orthorhombic Pd3Sc2 (Cmcm, No. 63) was studied in r²SCAN, where its permittivity at 633 nm (ε1) equals -0.52 and its permittivity at 633 nm (ε2) equals 8.8.
cubic CuPtRhSc (F-43m, No. 216) was studied in r²SCAN, where its permittivity at 633 nm (ε1) equals -5.0 and its permittivity at 633 nm (ε2) equals 27.
monoclinic Sn3Pd2Sr3 (C2/m, No. 12) was studied in r²SCAN, where its permittivity at 633 nm (ε1) equals -5.0 and its permittivity at 633 nm (ε2) equals 12.
tetragonal La2GeSe (P4/mmm, No. 123) was studied in r2SCAN+rVV10, where its permittivity at 633 nm (ε1) equals 3.5 and its permittivity at 633 nm (ε2) equals 7.8.